Calculated properties

| Formula | Space group | System | Method | Remark | Result |
|---|---|---|---|---|---|
| diamond (carbon) | - | complex formed by a H interstitial and a substitutional Mg atom, charge 0, spin 1/2, about Cs symmetry, nucleus: Mg with 1 H at 1.56 Å and 10 C at 1.80 to 2.49 Å, part of the defect, 1.8 Å from the atom with the most spin | HSE06 | the isotropic part lacks core polarization | principal ²⁵Mg hyperfine value (smallest in size) 0.73 MHz; principal ²⁵Mg hyperfine value (middle in size) 22.9 MHz; principal ²⁵Mg hyperfine value (largest in size) 23.2 MHz |
| amorphous In-Ga-O with In:Ga = 1:2 | - | Ga atom (neighbours O at 1.81, 1.82 and 1.90 Å; H at 1.62 Å; nearest metal Ga at 3.15 Å; 1.62 Å from the defect) at an O vacancy holding one H (charge +1; as H on metal; the missing O was bonded to 2 In and 1 Ga; nearest metals Ga at 1.7 Å, In at 2.1 Å, In at 2.3 Å, Ga at 3.4 Å and Ga at 3.5 Å) | r²SCAN | such values missed their lab check; a learned potential made the glass | quadrupole coupling C_Q of ⁷¹Ga 14.4 MHz; field-gradient asymmetry η 0.85 |
| Nb2N | P-31m | Pt on Nb's site | r²SCAN | - | Bader charge of Pt -0.98 e; magnetic moment of Pt 0 μB; relaxation volume 1.6 Å³; shortest Pt-N distance 2.32 Å; shortest Pt-Nb distance 2.67 Å |
| (010) surface of β-Ga2O3, hydroxylated with 5.8 terminal and 5.8 bridging OH groups per nm², following adsorption of 2.9 HF per nm² | - | reaction HF(g) → HF(surface, split or whole), A = 1.37 nm² per surface cell | rev-vdW-DF2//r2SCAN+rVV10 | not checked against measurements; the starting surface has a lower form | mean reaction energy (from zero up to this coverage) -1.17 eV; mean reaction energy (from 1.5 per nm² up to this coverage) -1.09 eV |
| amorphous phase of TiSi2O6 | - | reaction Ti-O + NH3 → Ti-NH2 + H-O of one molecule with one Ti-O bond, at a representative 1.79 Å Ti–O bond, with the attacked Ti coordinated by 4 O, and the leaving O by 1 Si and 1 Ti at 129° to that bond | PBE0-D3(BJ) on r2SCAN+rVV10 geometries | barely checked against measurements; a learned potential made the glass; probably about 0.2 eV too low, to judge by coupled cluster on molecules; the search is unsure in glasses with a metal; the attacked bond doesn't fully break | transition-state energy (relative to the free gas and the empty glass) 1.08 eV |
| defect complex of W_Ga and F near the interface of amorphous HfO2 on amorphous InGaZnO4 | - | 2.8 Å into the a-InGaZnO4 from interface 1 | TASK | one site in one model; the glass itself may hold the carrier; its depth differs with its charge; not checked against measurements | transition level above valence band of amorphous InGaZnO4 (+2/+1) 2.39 eV |
| the reaction Al(N(CH3)2)2(Cp)* → Al(N(CH3)2)(Cp)* + N(CH3)2* on Al/Rh-terminated RhAl(110) | - | - | r2SCAN+rVV10//rev-vdW-DF2 | the same calculation in rev-vdW-DF2 missed its lab check; an adsorbate's ring lies on the surface, and has nearly left its metal | activation barrier from the adsorbed reactant 1.11 eV |
| wet-etch step in which aqueous HF2⁻ breaks the Si-H bond of the silicon model cluster SiH(SiH3)(OH)-H | - | 3 additional explicit H₂O, etchant at 1 mol L⁻¹, associative reaction path | DLPNO-CCSD(T)/CBS//B3LYP-D4 plus ωB97M-V/SMD solvation | this method missed its lab check; the change with temperature is unreliable | log10 of the Eyring rate per bond in s⁻¹ (80 °C, 1 mol/L of etchant) 2.3 |